## reaction of HBr with GaCl2(PH2)(H2O) in water to give PH3 and GaBrCl2(H2O), 1 M in pure H2O, no dissociation, no explicit solvent waters
PBE0-D3(BJ)/SMD//B3LYP-D4 results
remark: checked against only a few measurements
Gibbs energy of reaction at 25 °C: -69.9 kJ/mol

## amorphous HfO2 with 6.7 OH/nm², reaction O-H* + Hf(NMe2)4 → O-Hf(NMe2)3* + HNMe2 (Hf(NMe2)4 = tetrakis(dimethylamido)hafnium) at a full inhibitor layer of 1,3-dimethylimidazol-2-ylidene (bound by IMe + H* → C5H9N2*; 0.8 per nm²), supercell area 1.19 nm², p_gas = 10 Pa
transition-state theory on ωB97M-V//r2SCAN+rVV10 results
remark: not checked against measurements; crowded by its periodic images; one patch of a glass that a learned potential made; with estimated vibrations
log10 of the net rate per site in s⁻¹, ignoring competing reactions (150 °C): 4.1
log10 of the net rate per site in s⁻¹, ignoring competing reactions (250 °C): 4.1
log10 of the net rate per site in s⁻¹, ignoring competing reactions (350 °C): 4.0

## InGaZnO4 in the amorphous state, In atom (bonded to 6 O; 3.00 Å from the defect) at interstitial H (charge +1; as a hydroxyl; nearest metals In at 2.5 Å, Ga at 2.5 Å, Zn at 2.5 Å, In at 2.5 Å and In at 3.0 Å)
HSE06 on r2SCAN geometries results
remark: such values missed their lab check, which had only other elements; a learned potential made the glass
quadrupole coupling C_Q of ¹¹⁵In: -200 MHz

## RuAl (Pm-3m), H migration by the interstitial mechanism, at the highest saddle for diffusion in three dimensions, H next to 3 Ru and 2 Al
DFT (r2SCAN) results
shortest H-Ru distance: 1.69 Å
shortest H-Al distance: 1.77 Å
distance of H from the nearest ideal Al site: 1.55 Å
length of H's hop: 1.20 Å